Q: What does hybrid DFT (HSE06) give for Rb2NbSeCl5 in I4mm?
A: The threshold energy for strong absorption (10 per micrometer) is 3.171 eV, the optical reflectance for 589 nm light is 11.63 %, the n(589 nm) is 2.035, the Im(ñ) at 589 nm is 0.000, the n(193 nm) is 1.844 and the Im(ñ) at 193 nm is 0.702.

Q: What does DFT-PBEsol give for zircon scandium vanadate (-2.4% [001] uniaxial strain)?
A: The threshold energy for strong absorption (10 per micrometer) is 3.590 eV, the optical reflectance for 589 nm light is 19.25 %, the n(589 nm) is 2.563, the Im(ñ) at 589 nm is 0.000, the n(193 nm) is 2.622 and the Im(ñ) at 193 nm is 1.720.

Q: What does hybrid DFT (HSE06) give for wurtz-stannite Ag2HgGeS4 in Pmn21?
A: The threshold energy for strong absorption (10 per micrometer) is 2.822 eV, the optical reflectance for 589 nm light is 22.79 %, the n(589 nm) is 2.797, the Im(ñ) at 589 nm is 0.272, the n(193 nm) is 2.292 and the Im(ñ) at 193 nm is 1.381.

Task: estimate the DFT-PBEsol result for InLuGe2O7 in C2/m.
Answer: threshold energy for strong absorption (10 per micrometer) 4.246 eV, optical reflectance for 589 nm light 11.45 %, n(589 nm) 2.023, Im(ñ) at 589 nm 0.000, n(193 nm) 2.212 and Im(ñ) at 193 nm 0.646

Q: What does TASK give for Ag4C4N4Te3S in Pm (+4.5% biaxial strain in the (001) plane)?
A: The threshold energy for strong absorption (10 per micrometer) is 3.760 eV, the optical reflectance for 589 nm light is 11.66 %, the n(589 nm) is 2.037, the n(193 nm) is 1.450 and the Im(ñ) at 193 nm is 1.059.

Q: What does DFT (r2SCAN) give for Sr2SnO4 (strontium orthostannate) in P42/ncm (-1% [001] uniaxial strain)?
A: The threshold energy for strong absorption (10 per micrometer) is 4.763 eV, the optical reflectance for 589 nm light is 10.23 %, the n(589 nm) is 1.941, the Im(ñ) at 589 nm is 0.000, the n(193 nm) is 2.453 and the Im(ñ) at 193 nm is 0.562.

Task: estimate the DFT (r2SCAN) result for SrSiF6 in R-3.
Answer: threshold energy for strong absorption (10 per micrometer) 9.694 eV, optical reflectance for 589 nm light 2.723 %, n(589 nm) 1.395, Im(ñ) at 589 nm 0.000, n(193 nm) 1.456 and Im(ñ) at 193 nm 0.000

Q: What does hybrid DFT (HSE06) give for Sr2GeO4 (strontium orthogermanate) in I4/mmm?
A: The threshold energy for strong absorption (10 per micrometer) is 5.552 eV, the optical reflectance for 589 nm light is 9.533 %, the n(589 nm) is 1.893, the Im(ñ) at 589 nm is 0.000, the n(193 nm) is 2.195 and the Im(ñ) at 193 nm is 0.225.

Task: estimate the DFT (r2SCAN) result for Mg3BN3 (magnesium boron nitride) in P4/mmm (+2% biaxial strain in (001), no Poisson relaxation).
Answer: threshold energy for strong absorption (10 per micrometer) 3.827 eV, optical reflectance for 589 nm light 14.30 %, n(589 nm) 2.205, Im(ñ) at 589 nm 0.139, n(193 nm) 2.324 and Im(ñ) at 193 nm 0.818

Task: estimate the PBEsol+U result for Be2Zn2STe3 in Pmm2.
Answer: threshold energy for strong absorption (10 per micrometer) 3.028 eV, optical reflectance for 589 nm light 27.12 %, n(589 nm) 3.172, Im(ñ) at 589 nm 0.040, n(193 nm) 1.655 and Im(ñ) at 193 nm 2.722

Q: What does DFT-PBEsol give for MgZnSSe in P63mc?
A: The threshold energy for strong absorption (10 per micrometer) is 3.191 eV, the optical reflectance for 589 nm light is 22.01 %, the n(589 nm) is 2.757, the Im(ñ) at 589 nm is 0.159, the n(193 nm) is 2.144 and the Im(ñ) at 193 nm is 2.062.

Task: estimate the TASK result for In4Al2NAs5 in P3m1 (at 3 GPa) (remark: doubtful: so small a gap may close between the k-points).
Answer: threshold energy for strong absorption (10 per micrometer) 2.876 eV, optical reflectance for 589 nm light 25.21 %, n(589 nm) 3.000, Im(ñ) at 589 nm 0.212, n(193 nm) 1.995 and Im(ñ) at 193 nm 2.455

Task: estimate the DFT (LDA) result for As2SSe2 in C2/m (under 2 GPa) (remark: doubtful).
Answer: threshold energy for strong absorption (10 per micrometer) 1.021 eV and Im(ñ) at 589 nm 2.525

Q: What does DD-r²SCANH give for Cs2PdZnBr6 in I4/mmm?
A: The threshold energy for strong absorption (10 per micrometer) is 3.176 eV, the optical reflectance for 589 nm light is 11.95 %, the n(589 nm) is 2.056, the Im(ñ) at 589 nm is 0.000, the n(193 nm) is 1.474 and the Im(ñ) at 193 nm is 0.550.

Task: estimate the rSCAN result for Ca2GeS3 in C2/c.
Answer: threshold energy for strong absorption (10 per micrometer) 2.719 eV, optical reflectance for 589 nm light 24.55 %, n(589 nm) 2.964, Im(ñ) at 589 nm 0.000, n(193 nm) 1.478 and Im(ñ) at 193 nm 1.732

Task: estimate the DFT (r2SCAN) result for CsGeBr3 (cesium germanium bromide) in P4/mmm (remark: doubtful: the k-mesh, or the interpolation on it, may be too coarse).
Answer: threshold energy for strong absorption (10 per micrometer) 1.698 eV, optical reflectance for 589 nm light 25.85 %, n(589 nm) 2.859 and Im(ñ) at 589 nm 0.729

Q: What does hybrid DFT (HSE06) give for In3PAsSb in Pm (-2.4% uniaxial strain along [100])?
A: The threshold energy for strong absorption (10 per micrometer) is 1.950 eV, the optical reflectance for 589 nm light is 36.39 %, the n(589 nm) is 3.927, the n(193 nm) is 1.216 and the Im(ñ) at 193 nm is 2.503.

Task: estimate the hybrid DFT (HSE06) result for ordered Hg0.5Cd0.5S0.75Te0.25 in Cm (in the unit cell of Hg2Zn2S3Te) (remark: doubtful: the cells may differ in a second way, such as a distortion that only some of them made, so their differences needn't come from the stated change).
Answer: threshold energy for strong absorption (10 per micrometer) 2.467 eV, optical reflectance for 589 nm light 23.85 %, n(589 nm) 2.866, Im(ñ) at 589 nm 0.329, n(193 nm) 2.480 and Im(ñ) at 193 nm 1.783

Q: What does PBE0 give for Ag2Li2TiS4 in I-42m?
A: The threshold energy for strong absorption (10 per micrometer) is 3.995 eV, the optical reflectance for 589 nm light is 16.24 %, the n(589 nm) is 2.350, the Im(ñ) at 589 nm is 0.000, the n(193 nm) is 1.409 and the Im(ñ) at 193 nm is 1.249.

Q: What does r²SCAN+D3(BJ) give for SbOCl (antimony oxychloride) in P4/nmm (in the unit cell of SbOBr)?
A: The threshold energy for strong absorption (10 per micrometer) is 3.725 eV, the optical reflectance for 589 nm light is 19.30 %, the n(589 nm) is 2.567, the Im(ñ) at 589 nm is 0.000, the n(193 nm) is 1.724 and the Im(ñ) at 193 nm is 2.216.

Task: estimate the DFT-PBEsol result for Li2O (lithium oxide) in I41/amd.
Answer: threshold energy for strong absorption (10 per micrometer) 3.638 eV, optical reflectance for 589 nm light 10.78 %, n(589 nm) 1.977, Im(ñ) at 589 nm 0.003, n(193 nm) 1.092 and Im(ñ) at 193 nm 1.161
As measured, Li2O (Fm-3m) has a refractive index of 1.64 (at 590 nm).

Q: What does DFT-PBEsol give for ordered Mg0.5Cd0.5Se in Amm2 (+1% biaxial strain in (100), no Poisson relaxation)?
A: The threshold energy for strong absorption (10 per micrometer) is 2.750 eV, the optical reflectance for 589 nm light is 21.74 %, the n(589 nm) is 2.727, the Im(ñ) at 589 nm is 0.214, the n(193 nm) is 2.336 and the Im(ñ) at 193 nm is 1.968.

Q: What does DFT (r2SCAN) give for AlB4N5 in Imm2?
A: The threshold energy for strong absorption (10 per micrometer) is 7.672 eV, the optical reflectance for 589 nm light is 12.87 %, the n(589 nm) is 2.119, the Im(ñ) at 589 nm is 0.000, the n(193 nm) is 2.459 and the Im(ñ) at 193 nm is 0.033.

Task: estimate the N12-SX result for LiBiO2 in P63/mmc.
Answer: threshold energy for strong absorption (10 per micrometer) 3.630 eV, optical reflectance for 589 nm light 14.58 %, n(589 nm) 2.235, Im(ñ) at 589 nm 0.000, n(193 nm) 1.796 and Im(ñ) at 193 nm 1.371